PBE+D3(BJ) run on hexagonal FeTaS4 [P-6m2, #187], -3% (0001) biaxial strain finished: cell volume per atom = 16 Å³ per atom
DFT-LDA run on hexagonal HfCl3 (hafnium(III) chloride) [P6_3/mcm, #193] finished: cell volume per atom = 23 Å³ per atom